Computed values

compound & space group & method & result \\
\hline
ordered BeTe0.5Se0.5 & P-4m2 & r²SCAN & B/G ratio 1.40; longitudinal elastic wave velocity (vl) 5.31 km s⁻¹; shear sound velocity 3.22 km s⁻¹; mean sound velocity vm 3.55 km s⁻¹; TD 391 K; lower limit of lattice thermal conductivity 0.89 W/(m·K) \\
LaAg3In2 & Cmmm & r²SCAN & formation energy -0.34 eV/atom \\